formula; symmetry; functional; remark; result
C4H6FO6Tb; C2/m; r²SCAN+rVV10; 4f levels left out; "gap slope with pressure -96.0 meV/GPa; calculated gap slope with log volume 2.64 eV; calculated least direct gap slope with log volume 1.18 eV; hydrostatic bulk modulus 27.5 GPa"
Sm2Te3; Pnma; r²SCAN+rVV10; 4f levels left out; "gap slope with pressure -55.6 meV/GPa; calculated gap slope with log volume 3.12 eV; calculated least direct gap slope with log volume 3.12 eV; hydrostatic bulk modulus 56.2 GPa"
YSc5N6; C2/m; DFT (r2SCAN); -; "gap slope with pressure -8.9 meV/GPa; calculated gap slope with log volume 1.80 eV; calculated least direct gap slope with log volume 2.11 eV; hydrostatic bulk modulus 202 GPa"
C14H18N4O4S2; P-1; r²SCAN+rVV10; -; "gap slope with pressure -42.5 meV/GPa; calculated gap slope with log volume 0.53 eV; calculated least direct gap slope with log volume 0.19 eV; hydrostatic bulk modulus 12.6 GPa"
C9H10BrNO4S; P-1; r²SCAN+rVV10; -; "gap slope with pressure -167 meV/GPa; calculated gap slope with log volume 1.97 eV; calculated least direct gap slope with log volume 1.65 eV; hydrostatic bulk modulus 11.8 GPa"
Ca2ZrSe4; Pbam; r²SCAN+rVV10; -; "gap slope with pressure -48.2 meV/GPa; calculated gap slope with log volume 2.61 eV; calculated least direct gap slope with log volume 2.61 eV; hydrostatic bulk modulus 54.3 GPa"
Ca2P6O17; P21; DFT (r2SCAN); -; "gap slope with pressure 63.0 meV/GPa; calculated gap slope with log volume -2.36 eV; calculated least direct gap slope with log volume -2.08 eV; hydrostatic bulk modulus 37.4 GPa"
orthorhombic BiCrO3; -; r²SCAN+U; -; "gap slope with pressure 8.6 meV/GPa; calculated gap slope with log volume -1.63 eV; calculated least direct gap slope with log volume 1.22 eV; log moment slope with log volume 0.25; hydrostatic bulk modulus 191 GPa"
Ba5V5O14; C2/m; r²SCAN+U; -; "gap slope with pressure -29.0 meV/GPa; calculated gap slope with log volume 2.83 eV; log moment slope with log volume -0.06; hydrostatic bulk modulus 97.5 GPa"
MgMnSc2O6; R-3; r²SCAN+U; -; "gap slope with pressure 35.9 meV/GPa; calculated gap slope with log volume -5.03 eV; calculated least direct gap slope with log volume -4.69 eV; log moment slope with log volume 0.39; hydrostatic bulk modulus 140 GPa"
C13H16AgBrN2; P-1; r²SCAN+rVV10; -; "gap slope with pressure -85.7 meV/GPa; calculated gap slope with log volume 0.76 eV; calculated least direct gap slope with log volume 1.84 eV; hydrostatic bulk modulus 8.9 GPa"
BiGaCrO6; P42nm; DFT (r2SCAN); -; "gap slope with pressure 3.1 meV/GPa; calculated gap slope with log volume -0.62 eV; calculated least direct gap slope with log volume -0.92 eV; log moment slope with log volume 0.40; hydrostatic bulk modulus 202 GPa"
MnInWO6; P42nm; r²SCAN+U; -; "gap slope with pressure -13.4 meV/GPa; calculated gap slope with log volume 2.44 eV; calculated least direct gap slope with log volume 2.44 eV; log moment slope with log volume 0.30; hydrostatic bulk modulus 182 GPa"
AgMg(CO3)2; P-1; DFT (r2SCAN); -; "gap slope with pressure 11.6 meV/GPa; calculated gap slope with log volume -0.99 eV; calculated least direct gap slope with log volume -0.11 eV; log moment slope with log volume 0.11; hydrostatic bulk modulus 85.0 GPa"
ordered Mg2Ge0.5Si0.5; R-3m; DFT (r2SCAN); -; "gap slope with pressure -16.4 meV/GPa; calculated gap slope with log volume 0.93 eV; calculated least direct gap slope with log volume 0.60 eV; hydrostatic bulk modulus 57.0 GPa"
C6H13Cl2NO; P-1; r²SCAN+rVV10; -; "gap slope with pressure 41.7 meV/GPa; calculated gap slope with log volume -0.53 eV; calculated least direct gap slope with log volume -0.15 eV; hydrostatic bulk modulus 12.8 GPa"
Mg6HfS8; Fm-3m; DFT (r2SCAN); -; "gap slope with pressure -27.7 meV/GPa; calculated gap slope with log volume 1.90 eV; calculated least direct gap slope with log volume 2.40 eV; hydrostatic bulk modulus 68.5 GPa"
Zn3In2Se6; R3; r²SCAN+rVV10; -; "gap slope with pressure 33.6 meV/GPa; calculated gap slope with log volume -1.56 eV; calculated least direct gap slope with log volume -1.56 eV; hydrostatic bulk modulus 46.4 GPa"
Ca2TiSnSi2O10; P-1; DFT (r2SCAN); -; "gap slope with pressure 24.1 meV/GPa; calculated gap slope with log volume -2.89 eV; calculated least direct gap slope with log volume -2.99 eV; hydrostatic bulk modulus 120 GPa"
Ba2As2TeO9; P-1; DFT (r2SCAN); -; "gap slope with pressure -21.2 meV/GPa; calculated gap slope with log volume 1.01 eV; calculated least direct gap slope with log volume 1.19 eV; hydrostatic bulk modulus 47.6 GPa"
Ca2AgWO6; P21/c; DFT (r2SCAN); -; "gap slope with pressure 0.5 meV/GPa; calculated gap slope with log volume -0.06 eV; calculated least direct gap slope with log volume 0.19 eV; log moment slope with log volume 0.21; hydrostatic bulk modulus 127 GPa"
alpha-SrCN2; Pnma; DFT (r2SCAN); -; "gap slope with pressure 65.8 meV/GPa; calculated gap slope with log volume -3.71 eV; calculated least direct gap slope with log volume -5.00 eV; hydrostatic bulk modulus 56.4 GPa"
Li3AlGeO5; Pna21; DFT (r2SCAN); -; "gap slope with pressure 43.4 meV/GPa; calculated gap slope with log volume -3.70 eV; calculated least direct gap slope with log volume -2.85 eV; hydrostatic bulk modulus 85.2 GPa"
Rb2Si2O5; C2/c; DFT (r2SCAN); -; "gap slope with pressure 141 meV/GPa; calculated gap slope with log volume -4.75 eV; calculated least direct gap slope with log volume -4.75 eV; hydrostatic bulk modulus 33.7 GPa"